1. KRbSi2H6 in Pm, #6: DFT (PBE) net magnetic moment 0.00 μB/atom
2. Cu: the Cu(111) surface with 3 O and 3 H added, structure 3d8076: PBEsol energy from the start -3.43 eV
3. Zn2Ni3Sr in P6/mmm, #191: r2SCAN meta-GGA computed band gap 0.00 eV
4. ThTeF2 in Pmma, #51: r2SCAN+D4 volume 23.2 Å³/atom